Calculated properties

ωB97X-D3(BJ) run on gaseous SnH2(OH)2⁻, doublet, anion of: dihydridodihydroxotin finished: min ρ_spin(terminal H on central Sn, Hirshfeld) = 0.03, maximum Hirshfeld spin population on a single terminal H atom bonded to the central Sn = 0.18, lowest Hirshfeld spin on a single OH ligand = 0.01, highest net Hirshfeld spin carried by any one hydroxo (OH) group = 0.19
ωB97X-D3(BJ) run on gaseous SnH2Me2⁻, doublet, anion of: dihydridodimethyltin (remark: the ion is at best metastable) finished: min ρ_spin(terminal H on central Sn, Hirshfeld) = 0.00, maximum Hirshfeld spin population on a single terminal H atom bonded to the central Sn = 0.20, lowest Hirshfeld ligand spin population ρ_s(CH3) = 0.01, max. Hirshfeld spin population per Me ligand = 0.27